{"compound": "HfSSe", "space_group": "P1", "system": "P substituting for Se (site 1 of 5), sublattice concentration 1/10", "method": "PET-OMat-S+D3(BJ) (machine-learned potential)", "substitution energy [eV]": 1.93}
{"compound": "SrIn2SnO6", "space_group": "R3", "system": "Ca substituting for Sr, 1 in 4", "method": "r2SCAN+D3(BJ)-ATM", "remark": "doubtful: it includes the strain energy of another functional's geometry", "substitution energy [eV]": -0.32}